{"compound": "bare anatase TiO2(101)", "system": "reaction Zr(NMe2)4 → Zr(NMe2)3* + NMe2* (dissociative adsorption), 1.16 nm² cell", "method": "r2SCAN+rVV10", "length of the new Zr-O bond in the product [Å]": 2.05, "length of the new N-Ti bond in the product [Å]": 1.92}